Simulation summary

tetragonal PtNbTi₂N in P4/mmm was studied in r²SCAN, where its 400–700 nm absorption cross section per volume of a sphere in water in the small-particle limit equals 15 μm²/μm³ and its 700–1350 nm absorption cross section per volume of a sphere in water in the small-particle limit equals 4.7 μm²/μm³.
Within r²SCAN, tetragonal Ga₂Co in P4/mmm is found to have a calculated Eg of 0.00 eV.
Within r²SCAN, Hf2CoP in P21/m is found to have a mean Bader charge on hafnium atoms of 1.54 e, a mean Bader charge on cobalt atoms of -1.44 e and a mean Bader charge on phosphorus atoms of -1.64 e.
rhombohedral FeY₇Cl₁₂ in R3̄ was studied in r2SCAN+rVV10, where its distance to the convex hull equals 40 meV per atom, its E_coh equals 4.73 eV per atom and its density ρ equals 3.41 g cm⁻³.
hexagonal Ti₆ZrSb₆ in P6/mmm was studied in r²SCAN, where its elastic shear modulus equals 70.2 GPa, its elastic modulus equals 172 GPa, its Poisson ratio equals 0.23, its density ρ equals 7.09 g cm⁻³, its K equals 105 GPa and its universal anisotropy index A^U equals 0.05.
CrRu3 in Imm2 was studied in r²SCAN, where its elastic modulus c11 equals 486 GPa, its elastic modulus c12 equals 133 GPa, its elastic modulus c13 equals 170 GPa, its elastic modulus c22 equals 507 GPa, its elastic modulus c23 equals 144 GPa and its elastic modulus c33 equals 489 GPa.
Within r²SCAN, La6AgSn in I4/mmm is found to have an electric field gradient Vzz at Ag of -4.22 ×10²¹ V/m², an EFG asymmetry parameter η at the Ag site of 0.00, an electric field gradient Vzz at Sn of -1.54 ×10²¹ V/m² and an EFG asymmetry parameter η at the Sn site of 0.00.
trigonal VBiCsI₆ in P312 was studied in r2SCAN+U+rVV10, where its magnitude of the V spin magnetic moment with spin-orbit coupling equals 2.69 μB and its spin contribution to the total magnetic moment with SOC equals 3.00 μB per formula unit.